LDA gives triclinic Pt4 S4 Si1 Sn3 (P1) (remark: doubtful: it includes the strain energy of another functional's geometry) an energy of mixing from PtSiS and PtSnS in the Pca21 structure of 31.08 meV/atom.
HSE06 predicts that monoclinic Pt2 S2 Si1 Sn1 (P21) (remark: doubtful: it includes the strain energy of another functional's geometry) has an energy of mixing from PtSiS and PtSnS in the Pca21 structure of 48.12 meV/atom.